- cubic BAs (F-43m): PET-OMat-S (machine-learned potential) orientation-averaged phonon thermal conductivity at 300 K 1023 W/mK, direction-averaged lattice contribution to the thermal conductivity at 300 K with every element isotopically pure 1156 W/mK; vs measured: thermal conductivity = 1300 W/(m K) (zincblende, single crystal, 298 K)
- 2H-SiC, started as wurtzite: PET-OMAD-S (machine-learned potential) orientation-averaged phonon thermal conductivity at 300 K 476.0 W/mK, 300 K lattice thermal conductivity (LTC) transverse to the c axis 506.8 W/mK, c-axis lattice thermal conductivity at 300 K 414.5 W/mK, direction-averaged lattice contribution to the thermal conductivity at 300 K with every element isotopically pure 536.8 W/mK; vs measured: SiC (6H, P63mc): thermal conductivity = 4.9 W/(cm K) (298 K), thermal conductivity = 4.9 W/(cm K) (in the basal plane, 298 K), thermal conductivity = 273 W/(m K) (single crystal, along c, 300 K, semi-insulating)